Computed values

| Formula | Space group | Functional | Remark | Result |
|---|---|---|---|---|
| tetragonal Hf3NbPd2 | P4mm | PET-OMat-S (machine-learned potential) | - | elastic constant C44 64.68 GPa; Poisson's ratio (Voigt–Reuss–Hill average) 0.368; longitudinal acoustic velocity (polycrystalline average) 3.976 km s⁻¹; shear sound speed (polycrystalline) 1.817 km s⁻¹; Debye temperature (elastic) 228.1 K |
| tetragonal AuH5Rb2 | I4mm | PET-OMAD-S (machine-learned potential) | - | elastic constant C44 5.67 GPa; Poisson's ratio (Voigt–Reuss–Hill average) 0.293; longitudinal acoustic velocity (polycrystalline average) 2.228 km s⁻¹; shear sound speed (polycrystalline) 1.206 km s⁻¹; Debye temperature (elastic) 149.4 K |
| tetragonal CaGe2MgPt | I-4m2 | PET-OMat-S (machine-learned potential) | - | elastic constant C44 40.68 GPa; Poisson's ratio (Voigt–Reuss–Hill average) 0.293; longitudinal acoustic velocity (polycrystalline average) 4.224 km s⁻¹; shear sound speed (polycrystalline) 2.284 km s⁻¹; Debye temperature (elastic) 280.3 K |
| hexagonal HfN3Zr2 | P-6m2 | PET-MAD-S 1.6 (machine-learned potential) | - | elastic constant C44 146.0 GPa; Poisson's ratio (Voigt–Reuss–Hill average) 0.204; longitudinal acoustic velocity (polycrystalline average) 6.989 km s⁻¹; shear sound speed (polycrystalline) 4.260 km s⁻¹; Debye temperature (elastic) 614.3 K |
| trigonal C3HfTi2 | P3m1 | MACE-MPA-0 (machine-learned potential) | - | elastic constant C44 43.32 GPa; Poisson's ratio (Voigt–Reuss–Hill average) 0.377; longitudinal acoustic velocity (polycrystalline average) 6.082 km s⁻¹; shear sound speed (polycrystalline) 2.707 km s⁻¹; Debye temperature (elastic) 377.6 K |
| ScInS2 | R3m | MACE-MPA-0 (machine-learned potential) | - | elastic constant C44 16.24 GPa; Poisson's ratio (Voigt–Reuss–Hill average) 0.264; longitudinal acoustic velocity (polycrystalline average) 4.056 km s⁻¹; shear sound speed (polycrystalline) 2.296 km s⁻¹; Debye temperature (elastic) 267.8 K |
| Ca2Cu2AsSb | P-6m2 | MACE-MPA-0 (machine-learned potential) | - | elastic constant C44 34.95 GPa; Poisson's ratio (Voigt–Reuss–Hill average) 0.247; longitudinal acoustic velocity (polycrystalline average) 4.494 km s⁻¹; shear sound speed (polycrystalline) 2.607 km s⁻¹; Debye temperature (elastic) 307.1 K |
| cubic Co2GaGe | Fm-3m | HSEsol | - | elastic constant C44 53.31 GPa; largest on-site spin moment 1.029 μB; Poisson's ratio (Voigt–Reuss–Hill average) 0.345; longitudinal acoustic velocity (polycrystalline average) 5.242 km s⁻¹; shear sound speed (polycrystalline) 2.549 km s⁻¹; Debye temperature (elastic) 378.2 K |
| rhombohedral Al2N7Sc3Y2 | R-3m | DFT (PBEsol) | - | elastic constant C44 129.6 GPa; Poisson's ratio (Voigt–Reuss–Hill average) 0.239; longitudinal acoustic velocity (polycrystalline average) 8.759 km s⁻¹; shear sound speed (polycrystalline) 5.132 km s⁻¹; Debye temperature (elastic) 756.6 K |
| tetragonal IrNiP2Sr | I-4m2 | MACE-MPA-0 (machine-learned potential) | - | elastic constant C44 17.09 GPa; Poisson's ratio (Voigt–Reuss–Hill average) 0.341; longitudinal acoustic velocity (polycrystalline average) 3.792 km s⁻¹; shear sound speed (polycrystalline) 1.865 km s⁻¹; Debye temperature (elastic) 236.8 K |
| trigonal As2CaCu2 | P-3m1 | PET-OMat-S (machine-learned potential) | doubtful: the cell is unstable against strain in DFT | elastic constant C44 24.06 GPa; Poisson's ratio (Voigt–Reuss–Hill average) 0.318; longitudinal acoustic velocity (polycrystalline average) 4.224 km s⁻¹; shear sound speed (polycrystalline) 2.184 km s⁻¹; Debye temperature (elastic) 270.2 K |
| tetragonal CoLaPdTi2 | I4mm | MACE-MPA-0 (machine-learned potential) | - | elastic constant C44 20.06 GPa; Poisson's ratio (Voigt–Reuss–Hill average) 0.386; longitudinal acoustic velocity (polycrystalline average) 4.178 km s⁻¹; shear sound speed (polycrystalline) 1.798 km s⁻¹; Debye temperature (elastic) 224.8 K |